Computed values

Task: estimate the r²SCAN+rVV10 result for a substrate-free HfO2 film 16 cation layers thick, cut parallel to the (100) plane of the tetragonal P42/nmc crystal (indexed with a = 3.6 Å, b = 3.6 Å, c = 5.2 Å, no adsorbates) (remark: not checked against measurements).
Answer: mean cation–anion bond length in cation layer 7 (numbered from the surface, average of the two faces) 2.138 Å and mean cation–anion bond length in cation layer 8 (numbered from the surface, average of the two faces) 2.142 Å

Task: estimate the r2SCAN result for Ti in P6_3/mmc (shear plane (10-10), shear direction [-12-10], remaining stresses zero) (remark: in r2SCAN the structure is unstable, or nearly so, even before it's strained).
Answer: strain perpendicular to the slip plane at a shear strain of 1.4% 0.0 %, strain perpendicular to the slip plane at a shear strain of 3.5% 0.1 %, strain perpendicular to the slip plane at a shear strain of 7% 0.6 %, strain perpendicular to the slip plane at a shear strain of 8.8% 1.1 %, strain perpendicular to the slip plane at a shear strain of 10.5% 1.9 % and strain perpendicular to the slip plane at a shear strain of 11.4% 2.4 %

Task: estimate the r2SCAN result for a Ga atom (bonded to 5 O; to 4 O without the defect; 2.96 Å from the defect) at interstitial H (charge +1; as a hydroxyl; nearest metals Zn at 2.5 Å, In at 2.6 Å, Ga at 3.0 Å, In at 3.0 Å and In at 3.2 Å) in amorphous InGaZnO4 (remark: not checked against measurements; a learned potential made the glass; includes a lasting rearrangement of the glass; without the cell's charged background, about 0.2 eV higher per unit of positive charge; with the core hole its sign may differ).
Answer: Ga 1s binding energy shift in the initial-state approximation, relative to the Ga mean in the pristine film -0.06 eV and Ga 1s binding energy shift in the initial-state approximation, relative to the same atom without the defect -0.15 eV

Task: estimate the PBEsol + Boltzmann transport with a constant mean free path result for alpha-Ti3AlC2 (r2SCAN lattice parameters and atomic positions) (remark: the same calculation in r2SCAN missed its lab check; so anisotropic that a polycrystal's value can lie far from the mean).
Answer: 295 K ordinary Hall coeff. (low field, B along a, − for electrons, + for holes) 6.48 ×10⁻¹⁰ m³/C, low-field ordinary Hall coeff. (295 K, B ∥ c, n-type negative) 4.15 ×10⁻¹⁰ m³/C and ordinary ⟨RH⟩ (295 K, B → 0, orientation average) 5.70 ×10⁻¹⁰ m³/C

Task: estimate the r²SCAN+rVV10//rev-vdW-DF2 result for the elementary step N(CH3)2* + * → CH3NCH2* + H* on Ru(0001) (remark: the same calculation in rev-vdW-DF2 missed its lab check).
Answer: forward activation barrier from the adsorbed reactant 0.44 eV

Task: estimate the r²SCAN+rVV10 result for rock salt GaN with Zn on 25% of the cation sites and Zr on 25% of the cation sites (stress-free, one quasi-random Ga24Zn12Zr12N48 cell).
Answer: CN_eff(N) 5.6 and average bond length of N 2.162 Å

Task: estimate the r²SCAN+rVV10 result for tetragonal P42/nmc Hf0.5Zr0.5O2 with Ga and V substituting 9.38% and 9.38% of the cations, respectively (stress-free, Hf13Zr13Ga3V3O64 SQS supercell, one configuration) (remark: not checked against measurements; the tetragonal cell is distorted, and is tetragonal only on average).
Answer: shortest edge length of the pseudo-cubic unit cell 5.021 Å, intermediate pseudo-cubic cell parameter 5.042 Å and length of the longest pseudocubic cell edge 5.261 Å

Q: What does ωB97X-D3(BJ) give for gaseous CoH(NHSi(OSiH3)3)Cp(CO)?
A: The electric dipole moment is 4.12 D.

Q: What does r2SCAN give for In0.5Ga0.5P coherently strained to GaAs(001) (at interface 2) (remark: the alloy is an ordered stand-in; not checked against measurements)?
A: The conduction band offset (CBM of In0.5Ga0.5P less that of GaAs) is 0.20 eV.

Q: What does r2SCAN give for a freestanding nanowire (growth direction [111], diameter 0.63 nm) of TiN in Fm-3m (24 atoms/cell, cell formula Ti12N12) (remark: this method missed its lab check on elements' work functions; magnetic here, unlike the bulk, perhaps spuriously)?
A: The WF is 3.31 eV.

Task: estimate the r²SCAN+rVV10 result for a supported Rh3 cluster on low-cristobalite SiO2(101) covered with OSiMe3 at 2.4 groups/nm² and OH at 2.4 groups/nm² (energetically preferred 3D or upright adsorption geometry) (remark: an atom lies within the surface).
Answer: shortest Rh-Rh bond length in the cluster 2.34 Å, shortest interatomic distance to H in the surface 2.10 Å, qB(cluster) 0.09 e, cluster net spin magnetic moment from Hirshfeld analysis 3.0 Bohr magnetons and cluster/support interaction energy with the isolated cluster kept at its adsorbed geometry (positive for attraction) 2.07 eV

Task: estimate the r²SCAN-D4//PBE0-D3(BJ) result for the gas-phase reaction AlH2Cl → AlCl + H2 (remark: not checked against measurements).
Answer: ΔrH(298 K) 81.3 kJ mol⁻¹

Q: What does RPA@PBEsol//r²SCAN+rVV10 give for ZnEt2 adsorbed on hydroxylated anatase TiO2(001), with 4.7 terminal OH per nm² (molecularly adsorbed at 0.78 per nm²) (remark: not checked against measurements; the real surface's reconstruction is left out)?
A: The E_ads (negative for stable adsorption) is -0.52 eV.

Task: estimate the r2SCAN result for an H atom (of a hydroxyl; nearest O at 1.016 and 1.55 Å; its O has Ga at 1.98 Å (which has 4 O), Zn at 2.26 Å (5 O), In at 2.28 Å (6 O)) at interstitial H (charge +1; as a hydroxyl; nearest metals Ga at 2.3 Å, Zn at 2.5 Å, In at 2.7 Å, Ga at 2.7 Å and Zn at 2.8 Å) in amorphous In-Ga-Zn oxide (In:Ga:Zn = 2:1:1) (remark: such values missed their lab check, which had only other elements; a learned potential made the glass).
Answer: C_Q(²H) 0.157 MHz and electric-field-gradient (EFG) asymmetry η 0.11

Q: What does PBE0-D3(BJ) give for the gas-phase reaction Al(CH3CH(CH3)O)(N(CH3)2)2 → Al(N(CH3)2)2(CH3CHO) + CH3 (remark: not checked against measurements)?
A: The ΔrH(298 K) is 342.4 kJ mol⁻¹ and the reaction entropy at 298 K and 1 bar is 179 J/(mol K).

Q: What does HSE06 on r²SCAN geometries give for an In atom (bonded to 5 O at 2.02 to 2.26 Å) in In-Ga-Zn oxide (amorphous, 2:1:2 metal atomic ratio) (pristine, quenched model 4) (remark: such values missed their lab check, which had only other elements; a learned potential made the glass)?
A: The nuclear quadrupole interaction constant C_Q(¹¹⁵In) is 231 MHz.

Task: estimate the HSE06 (partly with r²SCAN force constants) + T-matrix and Boltzmann transport result for the As_N defect in c-BN (charge state +2, free-carrier scattering neglected) (remark: the same calculation in r2SCAN missed its lab check on dopants that give free carriers; the defect's scattering is probably a little low; rough, as its electronic state depends on the k-points; the force constants are rough).
Answer: number density of defects degrading the 300 K lattice thermal conductivity by 10% 1.8e+18 cm^-3 and number density of defects degrading the 300 K lattice thermal conductivity by 50% 3e+19 cm^-3

Q: What does HSE06 give for the Cu_C defect in 4H-SiC in P6_3mc (at the 2a Wyckoff position with 4 Si nearest neighbours, average distance 1.89 Å) (remark: less sure for a partly filled d or f shell; the host's gap may be too narrow; this method missed its lab check)?
A: The donor level (+1/0) above Ev is 1.80 eV, the donor level (+1/0) below Ec is 1.34 eV, the acceptor level (0/-1) above Ev is 2.53 eV and the acceptor level (0/-1) below Ec is 0.61 eV.

Task: estimate the DD-PBE0 on HSE06 geometries result for the Ga_Sn defect in cassiterite (SnO2) (charge 0, spin 1/2, about C2v symmetry, nucleus: Ga with 6 O at 1.90 to 2.20 Å, part of the defect, 2.2 Å from the atom with the most spin) (remark: the isotropic part lacks core polarization).
Answer: isotropic hf interaction constant a of ⁶⁹Ga -26.2 MHz and Ga-69 dipolar hyperfine constant A_dip (A∥ = A_iso + 2A_dip) 0.15 MHz

Q: What does HISS give for substitutional F at the O site in a-InGaZnO with In:Ga:Zn = 1:1:4 (O site, host d(O–Zn) = 1.91, 1.95, 1.96 Å and d(O–In) = 2.18 Å, EF = E_CBM, μ = ½E(F2) and ½E(O2)) (remark: a learned potential made the glass; not checked against measurements; one site in one model)?
A: The formation energy at charge +1 is -0.59 eV.

Q: What does transition-state theory on optB88-vdW//r²SCAN+rVV10 give for the reaction N-[C4H8O]* + HfI4 → N-HfI3* + [C4H8O]I* at a full inhibitor layer of butanal (bound by butanal → C4H8O*; 0.9 per nm²) on a-Si3N4 slab terminated by NH2 (4.3 nm⁻²) and NH (4.3 nm⁻²) (1.16 nm² surface unit cell, gas-phase pressure of 10 Pa) (remark: not checked against measurements; an unconfirmed saddle; its edge-sharing tetrahedra may be unusually reactive; one patch of a glass that a learned potential made; the product can fall back, so it assumes a further step that takes 1 s; the slab has a lower form; with estimated vibrations)?
A: The lg(r_net / s⁻¹) per site, competing pathways excluded, T = 150 °C is -0.4, the lg(r_net / s⁻¹) per site, competing pathways excluded, T = 250 °C is -0.3 and the lg(r_net / s⁻¹) per site, competing pathways excluded, T = 350 °C is -1.7.

Q: What does HSE06 on r²SCAN geometries give for an O atom (bonded to 2 Ga and 1 Zn; to 3 Ga and 1 Zn without the defect; 3.34 Å from the defect) at interstitial H (charge -1; as a hydroxyl; nearest metals Ga at 2.3 Å, Zn at 2.6 Å, Ga at 2.7 Å, Zn at 2.9 Å and Zn at 3.3 Å) in amorphous In-Ga-Zn oxide (In:Ga:Zn = 1:3:2) (remark: such values missed their lab check; a learned potential made the glass; metals trap two of the electrons, and in HSE06 such forms are almost never as stable as charge +1)?
A: The NQCC C_Q for ¹⁷O is 2.73 MHz.

Task: estimate the PBE0-D3(BJ)//ωB97X-D3(BJ) result for the reactant complex of the gas-phase reaction Hf(CH3)2Cp2 + SiF(OH)(OSiH3)2 → Hf(OSiF(OSiH3)2)(CH3)Cp2 + CH4 (singlet; second reactant: a molecular model of a silanol beside a fluoride; surface modeled: silica) (remark: not checked against measurements).
Answer: enthalpy relative to the separated reactants at 298 K -29.1 kJ mol⁻¹

Q: What does PBE0-D3(BJ)/SMD//B3LYP-D4 give for the aqueous SiH(GeH3)F-GeH3 + OH⁻ reaction (Si–Ge cleavage, SiGe cluster model) (3 additional explicit water molecules, 1 M etchant, associative pathway, not the lowest path found) (remark: this method missed its lab check; rough, as a constrained structure stands in for a saddle; ωB97M-V's barriers for Ge and SiGe are far above those from measured etch rates)?
A: The largest free energy barrier at 25 °C measured from the reactants or any preceding minimum is 44.8 kJ mol⁻¹.